amorphous ternary oxide containing indium and zinc in a mole ratio of 1 to 1, O atom (of a hydroxyl; neighbours In at 2.12 Å (which has 5 O), In at 2.16 Å (5 O), Zn at 2.46 Å (5 O); H at 1.040 Å; 1.04 Å from the defect) at interstitial H (charge +1; as a hydroxyl; nearest metals Zn at 2.4 Å, In at 2.5 Å, Zn at 2.6 Å, In at 2.7 Å and Zn at 2.7 Å), broadening of 1 eV, energy axis shifted so the ZnO peak matches experiment by r²SCAN with a full core hole (remark: such values missed their lab check; a learned potential made the glass; includes a lasting rearrangement of the glass) -> O K-edge XANES onset energy at σ = 0.25 Mb 532.30 eV, absorption-weighted mean photon energy ⟨E⟩ at the O K edge from 528 to 548 eV 539.59 eV, position of the 1st of 4 absorption peaks at the O K edge 533.4 eV, photon energy of O K-edge absorption peak 2 of 4 537.5 eV, E_peak (O K-edge absorption, peak 3 of 4) 540.2 eV, photon energy of the 4th of 4 absorption maxima at the oxygen K edge 546.2 eV